DFT results

hexagonal NbSi<sub>2</sub>; r2SCAN + SOC (remark: not checked against measurements); (ħω_p,a)² 9.79 eV²; square of the intraband plasma energy along the c axis 16.4 eV²
clean Mo(110) surface, C atom (in C2H5; bonded to 3 H and C, and to Mo of the surface; one of 2 alike) of the adsorbed product of the step ZnEt* → Zn* + Et* (earlier: ZnEt2 dissociates at its bond to Et), coverage 0.89 per nm²; r2SCAN+rVV10 (remark: the product may have lower forms); shortest C–H bond 1.09 Å; longest C–H bond 1.15 Å; C–C bond length 1.52 Å; adsorbate–substrate bond distance d(C–Mo) 2.52 Å; Δz above the uppermost heavy atom of the adsorbate-free surface 2.6 Å
Ru (P6<sub>3</sub>/mmc), freestanding [10-10]-oriented nanowire, 0.94 nm in diameter,, 24 atoms per repeat; PBEsol on rescaled r2SCAN geometries (remark: not checked against measurements); energy ΔE above the bulk crystalline phase (T = 0 K) 1.302 eV per atom; excess energy normalized by the nominal surface area at 0 K 3.66 J/m²
OH-terminated amorphous SiO<sub>2</sub> (4.1 OH nm⁻²), reaction O-H* + RuO4 → O-RuO3(OH)* at a full inhibitor layer of butyl(dimethylamino)dimethylsilane (bound by SiMe2(nBu)(NMe2) + H* → SiC6H15* + C2H7N; 2.1 per nm²), 1.45 nm² cell, gas at 10 Pa; transition-state theory on rev-vdW-DF2//r2SCAN+rVV10 (remark: not checked against measurements; one patch of a glass that a learned potential made; the product can fall back, so it assumes a further step that takes 1 s; the slab has a lower form; with estimated vibrations); log10 of the net turnover frequency in s⁻¹ at 150 °C, neglecting competing reactions -23.6; log10 of the net turnover frequency in s⁻¹ at 250 °C, neglecting competing reactions -21.4; log10 of the net turnover frequency in s⁻¹ at 350 °C, neglecting competing reactions -19.9
SiH(NMe2)3 adsorbed on amorphous Al2O3 with 7.2 OH per nm², coverage 0.90 per nm², intact; ωB97M-V//r2SCAN+rVV10 (remark: not checked against measurements; one small patch, and a learned potential made the glass; the surface is metastable, as it has a lower form); adsorption energy E<sub>ads</sub> (negative = exothermic) -1.53 eV
I in place of one Rh atom 3.7 Å below the Rh(100) surface; BEEF-vdW on rescaled rev-vdW-DF2 geometries (remark: the same calculation in rev-vdW-DF2 missed its lab check on pure metals); I-for-Rh substitutional energy with μ(I) = E(HI, gas) − ½E(H<sub>2</sub>, gas) and μ(Rh) = E(solid Rh) per atom 2.23 eV
aqueous Si-Si bond oxidation reaction Si(SiH<sub>3</sub>)<sub>2</sub>(OH)-SiH<sub>3</sub> + HOCl (cluster model of silicon), 3 further explicit waters, etchant at 1 mol/L, an alternative to the lowest path found, multistep oxidation; ωB97M-V/C-PCM//B3LYP-D4 (remark: this method missed its lab check); Gibbs energy of activation at 25 °C taken as the largest increase from the reactants or any preceding minimum 93.2 kJ mol⁻¹
reaction cyclo[CH2CH2CH2CHCHCH]* → chd* + H* on Al-terminated γ-TiAl(110), chd: 1,3-cyclohexadiene; RPBE//rev-vdW-DF2; energy barrier for the surface reaction from the adsorbed initial state 1.19 eV